First-principles data

Ti2MoGe6 (C222, orthorhombic), Nb_Ti defect, 1 out of 8 by PBEsol => substitution energy E_sub 0.3 eV
HP2-silicon disulfide (P2_1/c, monoclinic), W_Si defect (site 1 of 3), 1 out of 12 by optB88-vdW (remark: doubtful: it includes the strain energy of another functional's geometry) => substitution energy E_sub 2.2 eV
Mg2MnIr5B2 (P4/mbm, tetragonal), Ru_Ir defect (4-fold site), 1 out of 20 by r²SCAN (remark: not the ground state) => substitution energy E_sub 0.5 eV
Y2HfPt3Si4 (P-4m2), Au substituting for Pt (8-fold site), 1 in 9 by TM (remark: doubtful: it includes the strain energy of another functional's geometry) => substitution energy E_sub 1.1 eV
Y2Pt3CuGe4 (C222, orthorhombic), Ni_Pt defect (4-fold site), 1 out of 9 by HSE06 => substitution energy E_sub 0.9 eV
KVCl6 (F-43m), W substituting for V, 1 in 4 by r²SCAN (remark: doubtful) => substitution energy E_sub 0.3 eV
γ′-Pt3Al, Mn_Pt defect, 1 out of 24 by AM05 (remark: doubtful: it includes the strain energy of another functional's geometry) => substitution energy E_sub 0.0 eV
ordered Ga0.6Al0.4As0.6Sb0.4 (C2, monoclinic), Ge_As defect (next to 4 Al), 1 out of 9 by PBEsol (remark: doubtful) => substitution energy E_sub 1.4 eV
AlB2-type scandium diboride (P6/mmm, hexagonal), Mn_Sc defect, 1 out of 8 by PBEsol => substitution energy E_sub 1.5 eV
MoSi7C8 (I-4m2, tetragonal), Sb_Si defect (site 1 of 2), 1 out of 14 by PBEsol => substitution energy E_sub 3.5 eV
Y2Pd9Te (P4/mmm, tetragonal), Bi_Y defect, 1 out of 4 by BEEF-vdW (remark: doubtful: it includes the strain energy of another functional's geometry) => substitution energy E_sub 2.6 eV
CoPd2Ni (P-6m2, hexagonal), Pt_Ni defect, 1 out of 9 by r²SCAN => substitution energy E_sub -0.5 eV
ZrCuSiP (P4/nmm, tetragonal), Co_Cu defect, 1 out of 8 by PBEsol (remark: doubtful) => substitution energy E_sub -0.4 eV
La3NOS2 (C2/m), Cl substituting for S (6-fold site), 1 in 8 by vdW-DF3-opt2 (remark: doubtful: it includes the strain energy of another functional's geometry) => substitution energy E_sub 0.4 eV
chalcopyrite zinc germanium phosphide, Pt_Ge defect, 1 out of 8 by rev-vdW-DF2 (remark: doubtful: it includes the strain energy of another functional's geometry) => substitution energy E_sub 0.8 eV
ordered Cd0.5Zn0.5Se0.25Te0.75 (P-4m2, tetragonal), Sb_Te defect (next to 2 Cd and 2 Zn), 1 out of 12 by PBEsol => substitution energy E_sub 1.4 eV
ordered Mg0.5Zn0.5La (P4/mmm, tetragonal), Hf_La defect, 1 out of 16 by PBEsol => substitution energy E_sub 1.1 eV
LaScGeO5 (C2/c, monoclinic), Zr_La defect, 1 out of 4 by PBEsol => substitution energy E_sub 2.9 eV
Ti3Ge (I4/mmm, tetragonal), Al_Ge defect, 1 out of 9 by PET-OMat-S (machine-learned potential) => substitution energy E_sub 0.5 eV
Au5Cu (P-62m, hexagonal), Ag_Au defect (next to 9 Au and 3 Cu), 1 out of 30 by HSE06 => substitution energy E_sub -0.1 eV
SrMg6Ag2 (P4/mmm, tetragonal), Y_Sr defect, 1 out of 4 by OFR2 => substitution energy E_sub 0.2 eV
AlB2-type titanium diboride (P6/mmm, hexagonal), Ca_Ti defect, 1 out of 8 by MS0 (remark: doubtful: it includes the strain energy of another functional's geometry) => substitution energy E_sub 4.3 eV
CuCo2Te4 (I4_1/amd, tetragonal), P_Te defect, 1 out of 16 by r²SCAN => substitution energy E_sub 0.5 eV
Pd7ZnAs2Te2 (I4/mmm, tetragonal), Pb_As defect, 1 out of 4 by PBEsol => substitution energy E_sub 0.8 eV